Computed values

GGA-PBEsol gives a W dopant on a Zr site in trigonal VZrHfN3 in P3m1, No. 156 (1 in 4) (remark: doubtful: the cells may differ in a second way, such as a distortion that only some of them made, so their differences needn't come from the stated change) a substitution energy of 3.26 eV.

optB88-vdW gives a Fe dopant on a Mo site in 2H-MoS2 in P6_3/mmc, No. 194 (1 in 8) (remark: doubtful: it includes the strain energy of another functional's geometry) a substitution energy of 2.77 eV.